DFT results

Q: What does PBE+SOC give for an ultrathin sheet of Mo1 Se1 Te1?
A: The calculated smallest valence-to-conduction band gap at the same k-point is 1.242 eV.

Task: estimate the revPBE+D3(BJ) result for an ultrathin sheet of gallium selenide (2L, θ = 180°, Se atop Se).
Answer: calculated smallest valence-to-conduction band gap at the same k-point 1.843 eV